DFT results

zirconium diffusion in the Mo lattice
functional: r²SCAN
remark: this method missed its lab check
migration barrier of the Zr_Mo–V_Mo complex: 1.47 eV